Calculated properties

compound	symmetry	case	theory	remark	result	lab value
MoF6 adsorbed on Mo(110) precovered with 5.3 H per nm²	-	1.12 nm² cell	rev-vdW-DF2	-	minimum bond length from adsorbed-species fluorine to surface molybdenum 2.08 angstrom; longest Mo-F bond length in the adsorbate 2.16 angstrom	-
a free-standing (101) film of 6 cation layers cut from rutile (P42/mnm) TiO2	-	2×1 cell, with 2 × (O replaced by 2 F) on each face per 50 Å² cell	r²SCAN+rVV10	not checked against measurements	surface excess stress parallel to the cell edge of length 9.17 Å (positive values indicate tension) -0.32 N/m; surface stress component perpendicular to the 9.17 Å axis (positive in tension) 0.28 N/m; absolute in-plane shear surface stress parallel to the 9.17 Å cell edge 0.01 N/m	-
interstitial H near the interface of amorphous Al2O3 on β-Ga2O3(-201)	-	5.3 Å inside a-Al2O3 from interface 1, coordinated by 1 O (q = +1) or 2 Al (q = -1)	HSE06 hybrid DFT	one site in one model	spin-only total magnetic moment of the supercell, charge state -1 0.00 μ_B; nearest-neighbour distance of the H atom (H–Al), q = -1 1.734 angstrom; IAO charge of the H atom, charge state -1 -0.28 e	-
elementary step *RhCl3 + *AlH2 → *AlH2Cl + *RhCl2 on the Rh(111) surface	-	-	r²SCAN+rVV10//rev-vdW-DF2	the same calculation in rev-vdW-DF2 missed its lab check; a bond is so stretched that an adsorbate may be little more than its pieces; only an estimate, as no saddle converged; the slab's lower magnetic state isn't used	activation barrier from reactants adsorbed at infinite separation 0.10 eV	-
AgO	P42/mmc	-	r2SCAN meta-GGA	-	a-axis length 3.234 angstrom; c-axis lattice parameter 5.547 angstrom	-
Ti(01-19) surface	P63/mmc	unreconstructed (0001) vicinal	LDA on rescaled PBEsol geometries	not checked against measurements	electron work function 4.25 eV	Ti (hcp, P63/mmc): work function = 4.33 eV
gas-phase reaction VO(NMe2)3 → V(O)H(NMe2)2 + MeN=CH2	-	-	CCSD(T)//PBE0-D3(BJ)	not checked against measurements	ΔH‡ (298 K), one step 210.2 kJ mol⁻¹	-
electron-impact ion-pair formation from gas-phase ZnHBr giving ZnBr⁺ and H⁻	-	-	r²SCAN-D4//ωB97X-D3(BJ)	not checked against measurements	0 K thermochemical limit for the reaction 11.48 eV	-
antipolar orthorhombic ZrO2 (space group Pbca) in which yttrium and gallium substitute for 6.25% and 6.25% of the cations, respectively, and 3.12% of the oxygen sites are left empty to compensate	-	fully relaxed, single Zr28Y2Ga2O62 SQS	DFT-LDA	not checked against measurements	smallest pseudocubic lattice constant 5.019 angstrom; second-longest pseudocubic lattice parameter 5.059 angstrom; maximum pseudocubic lattice parameter 5.156 angstrom	-
gaseous RuCl3Br	-	name: bromotrichlororuthenium	ωB97M-V//ωB97X-D3(BJ)	a ground state's spin is unsure	Ru 4d contribution to the orbital from which the electron is removed in vertical ionisation 54 %; Cl 3p contribution to the orbital from which the electron is removed in vertical ionisation 30 %; Br 4p contribution to the orbital from which the electron is removed in vertical ionisation 15 %; RMS radius of the orbital vacated by vertical ionization 1.8 angstrom	-
H interstitial defect in amorphous InGaZnO4	-	Δμ = 0 relative to ½H2, EF = CBM, sample 2 with 168 atoms	HSE06 (relaxed in HSE06)	a learned potential made the glass; the activation energy is too high, to judge by measurements	E_form,min + E_mig (long-range), charge +1 0.30 eV	-
a regular Al-O bond near the interface of amorphous Al2O3 on bixbyite In2O3(001)	-	2.0 Å into the amorphous Al2O3 from interface 2, total charge 0, reaction: Al-O + H2 → Al-H + H-O	r²SCAN + harmonic transition-state theory	one path at one site in one model; may include a change elsewhere in the stack; an end point may not be fully relaxed; the path dips below its start; only H's modes are counted, with one too many at the saddle; no tunnelling; not checked against measurements	hydrogen/deuterium rate ratio of the forward reaction at 125 °C 2.1; hydrogen/deuterium rate ratio of the forward reaction at 400 °C 1.6	-
β-Si3N4(0001) with 6.0 Cl and 6.0 NH per nm²	-	reaction Cl* + SiMe3(NMe2) → NMe2* + SiMe3Cl (SiMe3(NMe2) = (dimethylamino)trimethylsilane), 1.50 nm² cell	ωB97M-V//r²SCAN+rVV10 with a CCSD(T) cluster correction	not checked against measurements	final-state energy with products adsorbed, relative to reactants at infinite separation -0.65 eV; ΔEr for non-interacting reactants going to non-interacting products -0.29 eV; by-product desorption energy 0.36 eV	-
freestanding (111)-oriented HfO2 thin film 5 cation layers thick, cut from the ferroelectric orthorhombic Pca2_1 phase	-	c-axis polarization, per 45 Å² cell: 1 extra NH2⁻ on the positive side, 1 extra H⁺ on the negative side	LDA on r²SCAN+rVV10 geometries	not checked against measurements	surface energy per unit area (mean of both faces, relative to the crystal and free NH3 at 0 K) 1.24 J/m²; relative energy (references: bulk monoclinic P21/c and free NH3, 0 K) 396.3 meV per cation; parent-crystal ΔE vs. bulk monoclinic (P21/c) 48.6 meV per cation; E_ads per charge pair put on the faces of the bare film by taking up NH3 (negative if favourable) -2.402 eV	-
a-InGaO (In:Ga = 1:1)	-	O atom (bonded to 1 In and 2 Ga; to 2 In and 2 Ga without the defect; 3.32 Å from the defect) at interstitial H (charge -1; as H on metal; nearest metals Ga at 1.7 Å, In at 2.0 Å, Ga at 3.3 Å, In at 3.3 Å and In at 3.4 Å)	r2SCAN meta-GGA	not checked against measurements; a learned potential made the glass; usually not the lowest form at this charge; without the cell's charged background, about 0.2 eV higher per unit of positive charge; with the core hole its sign may differ	O 1s BE shift (initial state only) vs. mean O BE of the defect-free film -0.22 eV; initial-state O 1s core-level binding energy shift relative to the same atom in the defect-free structure -0.14 eV	-
NbI5 on Si-terminated NbSi2(10-12)	-	-	optB88-vdW//rev-vdW-DF2	the same calculation in rev-vdW-DF2 missed its lab check on binding energies; some starts fell apart, so it may be short-lived	harmonic Gibbs free energy of adsorption at 10 Pa and 200 °C -1.86 eV; harmonic Gibbs free energy of adsorption at 10 Pa and 300 °C -1.57 eV; harmonic Gibbs free energy of adsorption at 10 Pa and 400 °C -1.28 eV	-
densified amorphous SiO2	-	one CO molecule, at one cell's bottleneck, in a ring of 7 Si and 7 O atoms, centred 2.03 Å from the nearest atom of the undisturbed glass, closest contact C to O 2.41 Å	r²SCAN+rVV10	not checked against measurements; the glass is a bond-switching model	Ea for permeation (highest transition state on the easiest route through the glass vs. the free gas) 1.84 eV; migration energy Em (deepest site to the peak of the lowest-barrier path across the glass) 1.94 eV; zero-point vibrational energy correction to the permeation barrier height 0.07 eV	-
gaseous IrH(chd)⁺	-	doublet, cation of: (1,3-cyclohexadiene)hydridoiridium	ωB97X-D3(BJ)	-	energy of zero-point vibrations 3.650 eV	-
tungsten substituted for molybdenum at the (112)[1-10] symmetrical tilt grain boundary in C11b-structured MoSi2	-	areal solute density 1/0.82 nm⁻²	r2SCAN meta-GGA	not checked against measurements	solute-induced change in the work of separation per solute atom in the Rice-Wang model, lowest-energy site on either fracture surface (negative = embrittling) 0.04 eV; Δ(2γ_int), solute at its most stable site on either fracture surface 0.01 J/m²; fracture-surface segregation energy, lowest over the sites of both surfaces, relative to substitutional solute in bulk MoSi2 (negative = attractive) 0.01 eV	-
second intermediate in the aqueous oxidation of the Ge-Si bond of Ge(SiH3)(OH)2-SiH3 (a cluster model of SiGe) by HOCl	-	3 further explicit waters, etchant at 1 mol/L, multistep oxidation; at this point: with the bond whole	B3LYP-D4/C-PCM	-	Ge–Si_LG distance (LG: leaving group) 2.810 angstrom	-
Cl substituting for Al at the Σ9 (221)[1-10] symmetric tilt grain boundary in CsCl-type NiAl	-	most open Al substitutional site, solute coverage 1/0.74 nm⁻²	r2SCAN meta-GGA	not checked against measurements	segregation energy relative to a substitutional site in bulk NiAl (negative = favorable segregation) -1.73 eV	-
amorphous Al2O3 with 7.2 F per nm²	-	etch step HBr(g) → Br (on 1 Al) + H (on 1 O) (HBr splitting its H-Br bond, starting over Al and O), 1.11 nm² cell	r²SCAN+rVV10	not checked against measurements; a lower path may exist; a surface atom is also pulled from its site; one patch of a glass that a learned potential made; the surface is metastable, as it has a lower form	barrier height ΔE‡ above the adsorbed pre-reaction complex 0.38 eV; barrier height relative to the separated reactants -0.26 eV	-
bare W(110)	-	bis(tert-butylimido)bis(dimethylamido)molybdenum adsorbed on a full inhibitor layer of trimethoxy(propyl)silane (bound by Si(nPr)(OMe)3 → SiC5H13O2* + CH2O* + ½ H2; 2.0 per nm²), 1.48 nm² cell	transition-state theory on rev-vdW-DF2//r²SCAN+rVV10	not checked against measurements; with estimated vibrations	decadic logarithm of the molecular desorption rate constant in s⁻¹ at 150 °C 12.0	-
elementary step CH3NCH* + * → CH3NC* + H* on Ru(0001)	-	-	optB88-vdW//rev-vdW-DF2	the same calculation in rev-vdW-DF2 missed its lab check	Ea from the adsorbed reactant 0.79 eV	-